First-principles data

Within r2SCAN, Ti4MoGeSi2 (space group Cmmm, no. 65) is found to have a ΔEf of -0.51 eV/atom.
SrGa6 (space group Pm-3m) was studied in LDA, where its ΔEf equals 0.11 eV/atom.
Ga6AlAs6Sb (space group R3m, no. 160) was studied in PBEsol+D3 (remark: doubtful: it includes the strain energy of another functional's geometry), where its ΔEf equals -0.30 eV/atom.
Cu4Al (space group I4/m) was studied in AM05 (remark: doubtful: it includes the strain energy of another functional's geometry), where its ΔEf equals -0.16 eV/atom.